First-principles data

When an O atom (in OS; bonded to S, and to Cu of the surface) of reacted SOCl2 (split into OS (on Cu) and 2 × Cl (on Cu)) on bare Cu(111) slab (adsorbed at a surface density of 1.14 × 10¹⁴ per cm²) is calculated with r2SCAN+rVV10 (remark: other products may be lower), the bonded O–S distance is 1.60 angstrom, the O–Cu(surf) bond length is 1.94 angstrom and the vertical distance above the highest heavy atom of the adsorbate-free surface is 2.0 angstrom.